DFT results

PH$_3$ adsorbed at the bare (110) facet of RuAl, molecularly adsorbed at 1.00 per nm²
functional: r²SCAN+rVV10
remark: at best metastable, as a reacted form is lower in r2SCAN+rVV10
minimum P-Ru distance between adsorbate P and surface Ru: 2.28 Å
largest P-H bond length change, adsorbed minus free molecule: -0.004 Å

amorphous SiO2 with 4.1 OH per nm², etch step (*O)2Si(OH)2 + H3PO4(g) → (*O)Si(OH)2(OPO(OH)2) + *OH (H3PO4 breaking the Si-O back bond; once the site has reacted with 1 H2O), at the Si that starts bonded to O at 1.61, O at 1.63, O at 1.63 and O at 1.63 Å, whose 1.63 Å bond breaks, 1.45 nm² cell
functional: transition-state theory on rev-vdW-DF2//r²SCAN+rVV10
remark: r2SCAN+rVV10 missed its lab check on barriers; a higher saddle may lie on the way; one patch of a glass that a learned potential made; one site of one small amorphous model; the surface is metastable, as it has a lower form
log10 of the forward rate per vacant site (s⁻¹) from the gas at a reactant partial pressure of 1 Torr and 250 °C: 1.1
log10 of the forward rate per vacant site (s⁻¹) from the gas at a reactant partial pressure of 1 Torr and 600 °C: 0.2
log10 of the elementary-step rate constant in s⁻¹ from the adsorbed state at T = 25 °C: -6.5
log10 of the elementary-step rate constant in s⁻¹ from the adsorbed state at T = 250 °C: 1.6
log10 of the elementary-step rate constant in s⁻¹ from the adsorbed state at T = 600 °C: 5.9

W (Im-3m), oxygen interstitial ($\mathrm{O_{i}}$), energetically preferred site, O with 4 neighboring W
functional: r²SCAN
net Bader charge of oxygen: -1.27 e
volume of the O atom's Bader basin: 7.5 Å^3

near-interfacial V_O in an amorphous Al$_2$O$_3$/InGaZn$_4$O$_7$ bilayer, both layers amorphous, 2.6 Å into the amorphous InGaZn4O7 from interface 2, total charge +2, reaction: H in the O vacancy + H on a nearby anion → the vacancy + H2
functional: HSE06 + transition-state theory with a kT/h prefactor
remark: one path at one site in one model; not checked against measurements
log10(k$_{rev}$/s⁻¹) with zero-point energy correction at 125 °C: 8.0
log10(k$_{rev}$/s⁻¹) with zero-point energy correction at 400 °C: 10.2

Pb2ZrTiO6 (R3m), As on O's site, on the 9b site with 1 Zr + 1 Ti + 1 Pb neighbours at a mean 2.19 Å
functional: HSE
remark: a further charge may be stable; not checked against measurements
highest thermodynamically stable charge state: 5 e
lower limit of the stable charge states: -1 e

amorphous ternary oxide containing indium and gallium in a mole ratio of 1 to 1, O atom (of a hydroxyl; neighbours Ga at 1.94 Å (which has 5 O), In at 2.18 Å (6 O), In at 2.54 Å (6 O); H at 1.022 Å; 1.02 Å from the defect) at interstitial H (charge +1; as a hydroxyl; nearest metals Ga at 2.4 Å, Ga at 2.5 Å, In at 2.5 Å, In at 2.6 Å and Ga at 3.1 Å)
functional: r²SCAN
remark: such values missed their lab check; a learned potential made the glass
¹⁷O quadrupole coupling constant (C_Q): -3.45 MHz
EFG asymmetry parameter η: 0.33

single gas-phase pair of neutral Ca and Bi atoms, spin treatment: unrestricted, state: lowest found
functional: scalar-relativistic r²SCAN
net unpaired electron count at an internuclear distance of 1.3 Å: 1
net unpaired electron count at an internuclear distance of 1.4 Å: 1
net unpaired electron count at an internuclear distance of 1.5 Å: 1
net unpaired electron count at an internuclear distance of 1.6 Å: 1
net unpaired electron count at an internuclear distance of 1.8 Å: 1
net unpaired electron count at an internuclear distance of 2 Å: 1

amorphous Al2O3 with 7.2 OH per nm², reaction [C2H2N3]* + Mo(CO)6 → [C2H2N3]Mo(CO)5* + CO at a full inhibitor layer of 1,2,4-triazole (bound by triazole + OH* → C2H2N3* + H2O; 2.7 per nm²), less one molecule per cell,, 1.11 nm² cell, gas at 10 Pa
functional: transition-state theory on rev-vdW-DF2//r²SCAN+rVV10
remark: not checked against measurements; an unconfirmed saddle; one patch of a glass that a learned potential made; the slab has a lower form; with estimated vibrations
log k (base 10, k in s⁻¹) for the surface reaction from the adsorbed state at 250 °C: 0.2

gas-phase reaction cyclo[C(CO)CHCHCHCH] → cyclo[CCHCHCHCH] + CO
functional: RPBE//PBE0-D3(BJ)
remark: not checked against measurements
ΔH_298K of reaction: 328.9 kJ/mol

Langmuir–Hinshelwood step from Ru(acac)3* and O* to Ru(CH$_3$C(O)CHC(CH$_2$)O)(acac)2* and OH* on Ru(10-11), acac: acetylacetonate
functional: rev-vdW-DF2
remark: the barrier may be too low, as DFT didn't follow the whole path
breaking C-H bond distance at the TS: 1.54 Å
length of the forming H-O bond in the transition state: 1.13 Å
magnitude of the TS imaginary frequency with the slab atoms held fixed: 776 cm^-1
transition-state net Bader charge of the adsorbate: -2.27 e
zero-point energy contribution to the forward activation barrier: -0.09 eV

wurtzite AlN with Ca on 8.33% of the cation sites and Si on 8.33% of the cation sites, (0001) film at 0% biaxial strain, one quasi-random Al40Ca4Si4N48 cell
functional: r²SCAN
remark: not checked against measurements
static relative permittivity ε$_r$ normal to c at constant strain: 8.41
static relative permittivity ε$_r$ along c at constant strain: 9.96

β-ZrF$_4$ (-111) surface, reaction Zr* + PMe3(g) → Zr(PMe3)* at a top Zr atom (originally bonded to 6 F), surface area of 1.80 nm² per cell
functional: r²SCAN+rVV10
remark: not checked against measurements; a state may be metastable
ΔE$_{uptake}$ of the ligand: -1.25 eV